ZrO2 (Pca2₁), (111) film at 0% biaxial strain, uniform polarization reversal through the tetragonal structure by r2SCAN+rVV10 (remark: not checked against measurements) -> polarisation switching barrier 42.7 meV per formula unit, spontaneous polarization Ps (half the switched charge along c) 53.7 μC/cm², spontaneous polarization along the film normal 31.3 μC/cm²
O-vacancy defect near the interface of an amorphous HfO2 film on amorphous In2O3, 0.5 Å into the amorphous In2O3 from interface 2, total charge +1, reaction: H in the O vacancy → the vacancy + H on a nearby anion by HSE06 (remark: one path at one site in one model; an end point may not be fully relaxed; may include a change elsewhere in the stack; not checked against measurements) -> ETS − EIS 1.01 eV
beta-Si3N4 (space group #176), C interstitial defect, net spin 0 μB at charge +2 and 1 μB at charge +1 by HSE06 (remark: other motions may carry the capture; such barriers missed their lab check, and real ones can be far lower) -> Marcus barrier height for electron trapping at the defect with charge +2 2.49 eV
an adlayer of SiH3 on W(110), 1.14 nm² cell by r2SCAN+rVV10//rev-vdW-DF2 (remark: at best metastable in rev-vdW-DF2) -> mean energy of formation per adsorbate from SiH4(g) and H2(g) at 5.3 per nm² -2.69 eV, mean energy of formation per adsorbate from SiH4(g) and H2(g) at 6.1 per nm² -2.46 eV, mean energy of formation per adsorbate from SiH4(g) and H2(g) at 7.0 per nm² -2.08 eV